DFT results

Calculations on a surface Cu atom (bonded to H and O, and to Si of the adsorbate; 0.7 Å below the adsorbate-free surface's top heavy atom) beside reacted trisilylamine (split into H8NSi3 (on Cu and O) and H (on Cu)) on bare Cu2O(111) (coverage 0.81 per nm²) with r2SCAN+rVV10 (remark: another termination may be more stable; the surface is metastable, as it has a lower form; other products may be lower) yield a d(Cu–H) of 1.58 angstrom, a d(Cu–O) of 1.89 angstrom and a Cu(surface)-Si(adsorbate) bond distance of 2.81 angstrom.